{"compound": "α-cristobalite SiO2(101) with 4.9 NH2 per 100 Å²", "system": "etch step (*O)SiF3 + HCl(g) → *OH + SiClF3(g) (HCl breaking the last Si-O back bond; once the site has reacted with 2 HF), in-plane cell area of 1.63 nm²", "method": "transition-state theory on HSE06-D3(BJ)//r²SCAN+rVV10", "remark": "r2SCAN+rVV10 missed its lab check on barriers; a higher saddle may lie on the way; the surface is metastable, as it has a lower form", "log10 of the elementary-step rate per free surface site in s⁻¹ from the gas at p = 1 Torr and T = 250 °C": -7.5, "log10 of the elementary-step rate per free surface site in s⁻¹ from the gas at p = 1 Torr and T = 600 °C": -3.6}
{"compound": "F/Ge(111) at a coverage of one F on every top-layer Ge atom", "system": "etch step (*Ge)GeF3 + H2O(g) → *GeH + GeF3(OH)(g) (H2O breaking the last Ge-Ge back bond; once the site has reacted with 2 F2), in-plane cell area of 1.25 nm²", "method": "transition-state theory on r²SCAN+rVV10", "remark": "this method missed its lab check on barriers; a higher saddle may lie on the way; an adsorbed atom starts beneath the surface; other bonds change too", "log10 of the elementary-step rate per free surface site in s⁻¹ from the gas at p = 1 Torr and T = 250 °C": 1.8, "log10 of the elementary-step rate per free surface site in s⁻¹ from the gas at p = 1 Torr and T = 600 °C": 2.0, "log10 of the rate constant in s⁻¹ for passage from the adsorbed state through the TS at 25 °C": 0.3, "log10 of the rate constant in s⁻¹ for passage from the adsorbed state through the TS at 250 °C": 6.1, "log10 of the rate constant in s⁻¹ for passage from the adsorbed state through the TS at 600 °C": 9.2}
{"compound": "otherwise H-passivated Si(110) surface", "system": "reaction SiH3CH3(g) → SiH3* + CH3* (dissociative adsorption) at two top atoms that face each other across a trough (bare Si and bare Si), surface supercell of 1.25 nm²", "method": "transition-state theory on HSE06-D3(BJ)//r²SCAN+rVV10", "remark": "r2SCAN+rVV10 missed its lab check on barriers", "common logarithm of the barrier-crossing frequency per free site, in s⁻¹, from the gas at 1 Torr and 400 °C": -0.2, "common logarithm of the barrier-crossing frequency per free site, in s⁻¹, from the gas at 1 Torr and 600 °C": 0.3, "common logarithm of the barrier-crossing frequency per free site, in s⁻¹, from the gas at 1 Torr and 800 °C": 0.7, "common logarithm of the barrier-crossing frequency per free site, in s⁻¹, from the gas at 1 Torr and 1000 °C": 1.0, "common logarithm of the rate constant in s⁻¹ for the adsorbed reactant to cross the barrier at 400 °C": 6.7, "common logarithm of the rate constant in s⁻¹ for the adsorbed reactant to cross the barrier at 600 °C": 7.6}